Computed values

r2SCAN+U run on BaMnP₂O₇ (001) (No. 14), terminated by O over Ba finished: outer atoms move out from slab middle (O) = -0.34 Å
r2SCAN run on ThCo2Sn2 (P4/nmm), (100) surface, ending in ThCo2Sn2 over ThCo2Sn2 finished: outer atoms move out from slab middle (Th) = -0.29 Å, outer atoms move out from slab middle (Sn) = 0.28 Å
r2SCAN+rVV10 run on InGaBi₂ (101) (No. 122), terminated by half a plane of Bi over In finished: outer atoms move out from slab middle (Bi) = -0.28 Å
r2SCAN run on La6TaO12 (R-3), (21-34) surface, ending in 2 O over La6TaO8 finished: outer atoms move out from slab middle (O) = -0.19 Å